DFT results

## hydroxylated α-Al<sub>2</sub>O<sub>3</sub>(1-102) surface with 4.1 terminal and 4.1 bridging OH groups per nm², Cl atom (bonded to Hf; accepting an H bond from O; one of 2 alike) of intact adsorbed HfCl4, coverage 0.82 × 10¹⁴ cm⁻²
r²SCAN on r²SCAN+rVV10 geometries results
remark: a bond of the surface opens
ground-state Bader charge of Cl: -0.65 e
Q<sub>Bader</sub> of Cl (final state, incl. core-hole charge): 0.07 e
ΔN<sub>Bader</sub> of the adsorbate (core-hole state minus ground state, overestimates charge transfer): 0.21
range (max − min) of Cl 2p3/2 shifts over like atoms in the initial-state approximation: 0.20 eV

## bare TiN(100), Cl atom (bonded to W, and to Ti of the surface; Cl-W 2.56 Å, Cl-surface Ti 2.45 Å) of intact adsorbed WOCl4, coverage 0.86 per nm²
r²SCAN on r²SCAN+rVV10 geometries results
ground-state Bader charge of Cl: -0.67 e
Q<sub>Bader</sub> of Cl (final state, incl. core-hole charge): -0.04 e
ΔN<sub>Bader</sub> of the adsorbate (core-hole state minus ground state, overestimates charge transfer): 0.64

## Si<sub>0.5</sub>Ge<sub>0.5</sub>(100)-(2×1) slab whose dimer atoms each carry one H, Cl atom (in Cl3Ga; bonded to Ga; one of 2 alike) of reacted GaCl3 (inserted into a surface Ge-Si bond), coverage 0.82 × 10¹⁴ cm⁻²
r²SCAN on r²SCAN+rVV10 geometries results
remark: one random arrangement of the alloy; other products may be lower
ground-state Bader charge of Cl: -0.58 e
Q<sub>Bader</sub> of Cl (final state, incl. core-hole charge): 0.10 e
ΔN<sub>Bader</sub> of the adsorbate (core-hole state minus ground state, overestimates charge transfer): 0.35

## clean (-111)-oriented monoclinic ZrO<sub>2</sub> surface, Cl atom (in Cl5W; bonded to W; Cl-W 2.27 Å; one of 2 alike) of reacted WCl6 (split into Cl5W (on O and Zr) and Cl (on Zr)), coverage 0.75 × 10¹⁴ cm⁻²
r²SCAN on r²SCAN+rVV10 geometries results
remark: other products may be lower
ground-state Bader charge of Cl: -0.41 e
range (max − min) of Cl 2p3/2 shifts over like atoms in the initial-state approximation: 0.19 eV

## β-Si3N4(0001) with 6.0 NH2 and 6.0 NH per nm², Cl atom (in Cl2OV; bonded to V; one of 2 alike) of the adsorbed product of the step N-H* + VOCl3 → N-VOCl2* + HCl, coverage 0.67 per nm²
r²SCAN on r²SCAN+rVV10 geometries results
remark: the product may have lower forms; less sure, as electrons probably drifted into a level that the hole pulls down
Q<sub>Bader</sub> of Cl (final state, incl. core-hole charge): 0.09 e
ΔN<sub>Bader</sub> of the adsorbate (core-hole state minus ground state, overestimates charge transfer): 0.31

## bare NiAl (110) substrate, Cl atom (bonded to W) of intact adsorbed WCl6, coverage 1.08 × 10¹⁴ cm⁻²
r²SCAN on r²SCAN+rVV10 geometries results
remark: partly dissociated, with a bond stretched by over 18%; may be in another magnetic state; at best metastable, as a reacted form is lower
ground-state Bader charge of Cl: -0.49 e

## hydroxylated (001) face of monoclinic-phase HfO<sub>2</sub> bearing 7.6 bridging OH groups per square nanometer, Cl atom (in Cl5Si2; bonded to Si, and to Hf of the surface) of the adsorbed product of the step O-H* + Si2Cl6 → O-Si(SiCl3)Cl2* + HCl (SiCl3 = trichlorosilyl), coverage 0.95 × 10¹⁴ cm⁻²
r²SCAN on r²SCAN+rVV10 geometries results
remark: the product may have lower forms
ground-state Bader charge of Cl: -0.73 e
Q<sub>Bader</sub> of Cl (final state, incl. core-hole charge): -0.02 e
ΔN<sub>Bader</sub> of the adsorbate (core-hole state minus ground state, overestimates charge transfer): 0.14

## clean (111) surface of platinum, Cl atom (in Cl2Si; bonded to Si; one of 2 alike) of reacted SiH2Cl2 (split into Cl2Si (on Pt) and 2 × H (on Pt)), coverage 0.94 × 10¹⁴ cm⁻²
r²SCAN on r²SCAN+rVV10 geometries results
remark: other products may be lower
ground-state Bader charge of Cl: -0.71 e
Q<sub>Bader</sub> of Cl (final state, incl. core-hole charge): -0.04 e
ΔN<sub>Bader</sub> of the adsorbate (core-hole state minus ground state, overestimates charge transfer): 0.66